First-principles data

compound  symmetry  case  functional  remark  result
C15 Cr2Ti  -  point defect Lu_Ti, 1-in-8 replacement  MS1  -  energy of substitution 1.73 eV
PbGeN6Br2  Pm, monoclinic  -  HSE  doubtful: it relaxed to a cell whose proportions differ from the given one's by over 8%  calculated energy gap 3.58 eV
VNbW2O10  P4mm  -  TM  -  largest atomic spin magnetic moment 0.802 μ_B
Ru2BaGe2  Fddd, orthorhombic  (100) surface, 6.3-Å-thick slab  MACE-MPA-0 (machine-learned potential)  -  γ_surf 1.17 J/m^2
In2V2O7  C2/m  (110) surface, 10.3 Å film  HSE  -  net spin moment 0.00 μB per atom
Ga3FeN4  P-43m  -  GGA-PBEsol  not the ground state  modulus of rigidity (Hill average) 85.75 GPa; Hill Young's modulus EH 222.6 GPa; frequency of the highest optical mode at Γ in the computed cell 646.9 cm⁻¹; largest atomic spin magnetic moment 3.731 μ_B; ΔE_mix vs. F-43m GaN and F-43m FeN 212.2 meV atom⁻¹; polycrystalline Poisson's ratio ν (Hill average) 0.298
ordered Mg0.125Zn0.875S0.875Te0.125  P1, triclinic  point defect In_Zn (site 3 of 7), 1-in-14 replacement  GGA-PBEsol  -  energy of substitution 1.76 eV
Na2NbF6  P42/mnm  -  r2SCAN+D3(BJ)-ATM  -  D(E) averaged from about 0.4 eV below to about 0.4 eV above EF 0.859 states/eV per atom
Ru3Nb2TaGeSi2  Amm2, orthorhombic  -  r²SCAN  -  D(E) averaged from about 0.4 eV below to about 0.4 eV above EF 0.617 states/eV per atom
Al8Rh2Ir  P1, triclinic  point defect V_Al (q = 0) (site 4 of 8), 33-atom host supercell  r²SCAN  -  mean radial displacement of the defect's first coordination shell (positive outward) -0.060 angstrom; greatest distance moved by any host atom 0.373 angstrom
InRuLa  P-62m, hexagonal  (10-10) surface, 6.4-Å-thick slab  HISS  doubtful: it includes the strain energy of another functional's geometry  γ_surf 0.89 J/m^2
MnMo2Ti  F-43m, cubic  point defect Ni_Mn, 1-in-8 replacement  r²SCAN  -  energy of substitution -0.42 eV
CuMgPI  Pmm2, orthorhombic  point defect P_Cu (q = 0), 32-atom supercell, referenced to the pure elements  GGA-PBEsol  -  defect formation enthalpy ΔHf -0.25 eV
SnAg4Se5  I4/m, tetragonal  point defect Ag_Sn (q = 0), 40-atom host supercell  r2SCAN+SOC  -  D(E) averaged from about 0.4 eV below to about 0.4 eV above EF 0.436 states/eV per atom
CoIr2  I4/mmm, tetragonal  (110) surface, 9.4-Å-thick slab  GGA-PBEsol  -  E_vac − EF 5.46 eV
WNb2TaS8  Imm2, orthorhombic  point defect Ta_Nb (q = 0), 24-atom supercell, referenced to the pure elements  HSE06+D3(BJ)  doubtful: it includes the strain energy of another functional's geometry  defect formation enthalpy ΔHf -0.22 eV